Simulation summary

When V3O2F5 in Immm is calculated with r²SCAN+U, the lattice vibrational free energy at 50 K is 64 meV per atom, the lattice vibrational free energy at 100 K is 62 meV per atom, the lattice vibrational free energy at 200 K is 54 meV per atom, the lattice vibrational free energy at 298 K is 38 meV per atom, the lattice vibrational free energy at 600 K is -49 meV per atom and the lattice vibrational free energy at 1000 K is -219 meV per atom.